Al1 Mn3 Ta2 (#123)
functional: BLYP
density of states N(E) averaged over approximately E_F ± 0.2 eV: 1.133 states/eV per atom
spin polarization near the Fermi level: -72.79 %
highest spin moment of any atom: 1.238 μB

B4 Cr1 Nb4 Os1 (#83)
functional: HSE06
density of states N(E) averaged over approximately E_F ± 0.2 eV: 0.331 states/eV per atom

V3Fe (Pm-3n), on the lattice of V3Rh
functional: r2SCAN
remark: doubtful
density of states N(E) averaged over approximately E_F ± 0.2 eV: 0.925 states/eV per atom

Si4 Ta1 Ti2 Zr1 (#47)
functional: PBEsol
density of states N(E) averaged over approximately E_F ± 0.2 eV: 0.539 states/eV per atom

Cu2In3Sb2 (C2/m)
functional: HSE06
density of states N(E) averaged over approximately E_F ± 0.2 eV: 0.339 states/eV per atom

ordered HgSn0.5Si0.5As2 (#121)
functional: optB88-vdW
density of states N(E) averaged over approximately E_F ± 0.2 eV: 0.161 states/eV per atom

B1 N2 Sc1 (#12), -2% [100] uniaxial strain
functional: rev-vdW-DF2
density of states N(E) averaged over approximately E_F ± 0.2 eV: 0.075 states/eV per atom

Co3 Pt5 (#25), at the lattice parameters of Co3Ni5
functional: HSE06
density of states N(E) averaged over approximately E_F ± 0.2 eV: 0.365 states/eV per atom
spin polarization near the Fermi level: -18.57 %
highest spin moment of any atom: 2.114 μB

TaMo2S3Se3 (Cm)
functional: r2SCAN+D3(BJ)
density of states N(E) averaged over approximately E_F ± 0.2 eV: 0.289 states/eV per atom

Al1 Mn1 (#221), +0.8% isotropic strain within the (001) plane
functional: r2SCAN
density of states N(E) averaged over approximately E_F ± 0.2 eV: 0.513 states/eV per atom
mean magnitude of the group velocity on the Fermi surface: 5.581 10⁵ m/s
spin polarization near the Fermi level: -39.55 %
highest spin moment of any atom: 3.346 μB
experiment: unstrained Al1 Mn1 (τ, P4/mmm): ordered moment 1.94 μB (for Mn)

Co1 Cu3 Ti4 (#107), -0.8% isotropic strain within the (001) plane
functional: PBEsol
density of states N(E) averaged over approximately E_F ± 0.2 eV: 0.812 states/eV per atom
ΔE vs. the undeformed cell: 0.795 meV atom⁻¹
mean in-plane stress (negative in compression): -1.219 GPa

MgFePd6 (P4/mmm), +2% biaxial strain in the (001) plane
functional: MVS
density of states N(E) averaged over approximately E_F ± 0.2 eV: 0.779 states/eV per atom
spin polarization near the Fermi level: -30.28 %
highest spin moment of any atom: 3.487 μB

F6 Hf1 Nb1 (#225), +0.5% isotropic strain within the (111) plane
functional: r2SCAN-L
density of states N(E) averaged over approximately E_F ± 0.2 eV: 1.387 states/eV per atom

PbMn4Se2Te3 (I-4m2)
functional: PBEsol
density of states N(E) averaged over approximately E_F ± 0.2 eV: 0.422 states/eV per atom
spin polarization near the Fermi level: -36.64 %
highest spin moment of any atom: 4.262 μB

PtPdLiGa (P4mm)
functional: LDA
density of states N(E) averaged over approximately E_F ± 0.2 eV: 0.292 states/eV per atom
mean magnitude of the group velocity on the Fermi surface: 6.696 10⁵ m/s

C6 Sr1 (#221), at the lattice parameters of SrB6
functional: optB88-vdW
density of states N(E) averaged over approximately E_F ± 0.2 eV: 0.430 states/eV per atom